Task: estimate the rev-vdW-DF2 result for the band of the Si-O stretch of OH bonded to Si (mixed with the motion of the slab's own bonds; 2 modes per cell) at the reacting site after the step O-H* + HfBr4 → O-HfBr3* + HBr on hydroxylated α-cristobalite SiO2(101) (single silanols, 4.9 OH/nm²) (simulation cell of 1.6 nm²) (remark: the product may have lower forms).
Answer: mean internuclear distance r of the bonds taking part in the stretch 1.640 Å

Q: What does rev-vdW-DF2 give for the band of the Hf-Cl stretch of Cl bonded to Hf (mixed with the motion of the slab's own bonds; the higher in wavenumber of 2 such; one mode per cell) at the reacting site after the step N-H* + HfCl4 → N-HfCl3* + HCl on NH2/H-terminated Si(100)-(2×1) (one of each per dimer, all NH2 on the same side of the dimer row) (simulation cell of 1.2 nm²) (remark: the product may have lower forms)?
A: The mean internuclear distance r of the bonds taking part in the stretch is 2.332 Å.